Simulation summary

[GGA-PBE] AlRu, thin film exposing the (110) face, approximately 8 Å thick, with Si on the outermost Al sites: DOS within ~0.2 eV of EF = 0.657 states/eV per atom
[GGA-PBE] GeN₄SiSn [Pm, monoclinic]: cell parameter a = 8.203 angstrom, b-axis length = 3.147 angstrom, c-axis length = 8.266 angstrom
[r²SCAN] 4H hexagonal Ag(0001) surface, thickness t = 16.4 Å (remark: doubtful): E_vac − EF = 4.36 eV; vs experiment: Ag (phase not stated): work function = 4.6 eV (polycrystal, Richardson value with fitted prefactor, thermionic emission)
[GGA-PBEsol] Ga₉Ta₂Zr(100) surface [C2/m, monoclinic], thickness t = 6.9 Å: E_vac − EF = 4.35 eV
[GGA-PBEsol] AlGaMgO₄ [Imma, orthorhombic]: formation energy per atom = -2.62 eV/atom
[PBE+D3(BJ)] Ag₂BiO₃ [Pc, monoclinic] (remark: doubtful: it includes the strain energy of another functional's geometry): formation energy per atom = -0.56 eV/atom
[GGA-PBE] Fe₂NiPt₃ [P2/m, monoclinic]: DOS within ~0.2 eV of EF = 0.958 states/eV per atom, spin polarization ratio near the Fermi energy = -55.35 %, largest atomic spin magnetic moment = 2.998 μ_B
[PBE+D3(BJ)] 3R-NbS2 [R3m], sheet, 2 layers: mean nearest-neighbour distance = 2.467 angstrom, geometric thickness (center to center of the outermost atoms) = 9.065 angstrom, mean interlayer distance = 5.927 angstrom
[vdW-DF] TaW(100) surface [Cmmm, orthorhombic], thickness t = 6.5 Å: E_vac − EF = 3.45 eV
[r²SCAN] F₃Lu(11-20) surface [P-3m1, trigonal], thickness t = 7.7 Å: ionization potential = 8.51 eV
[GGA-PBE] PdNiB [Pmn21], (100) surface, 6.1 Å film: DOS within ~0.2 eV of EF = 0.573 states/eV per atom
[PET-OMAD-S (machine-learned potential)] TaWMo [Fmm2], (010) surface, 9.1 Å film: surface energy = 3.02 J m-2
[DFT-LDA] ordered GaP₀.₅As₀.₅ [Cm, monoclinic], neutral arsenic-site vacancy (site 1 of 2), 32-atom supercell, referenced to the pure elements (remark: doubtful: it includes the strain energy of another functional's geometry): ΔEf = 3.58 eV
[WC] CMoNNb [P3m1, trigonal], tungsten substitutional on niobium, 1 in every 9 substituted: DOS within ~0.4 eV of EF = 0.307 states/eV per atom
[GGA-PBE] ordered Cd₀.₅Zn₀.₅S₀.₅Se₀.₅ [P3m1, trigonal], neutral selenium antisite on the sulfur site, biaxially strained by -1.5% in the (0001) plane (ordered-cell indices), supercell of 36 atoms, chemical potentials of the pure elements (remark: doubtful: it includes the strain energy of another functional's geometry): ΔEf = 0.35 eV
[GGA-PBE] ordered Rb₀.₅Li₀.₅F(001) surface [C2/c, monoclinic], thickness t = 3.9 Å: ionization potential = 5.72 eV
[optB88-vdW] ZrTiO4 [Pmn21], (100) surface, 7.8 Å film: ionization potential = 7.58 eV
[LDA (VWN)] Co₃Pd₂, thin film exposing the (001) face, t_film ≈ 8 Å, surface ∥ parent {210}_cubic, outermost Pd → Cu: total magnetic moment per atom = 1.10 Bohr magnetons per atom
[r²SCAN] ordered Ge₀.₅Si₀.₅O₂(001) surface [P2/c, monoclinic], thickness t = 9.3 Å: calculated band gap = 4.11 eV
[PET-MAD-S 1.6+D3(BJ) (machine-learned potential)] HO₂Sc [Cmc2₁, orthorhombic]: atomic volume = 10.4 Å3/atom
[SevenNet-0 (machine-learned potential)] Ti4NbN5 [R-3m]: single-crystal elastic constant C44 = 180.4 GPa
[GGA-PBEsol] AlCl₃ [Pm-3m, cubic]: effective mass of electrons = 0.21 m_e
[rSCAN] Cs₃K₃Se₄Zn [P6₃mc, hexagonal]: calculated band gap = 1.97 eV
[GGA-PBE] AlO₄Ta [I4₁md, tetragonal] (remark: doubtful: it includes the strain energy of another functional's geometry): formation energy per atom = -2.84 eV/atom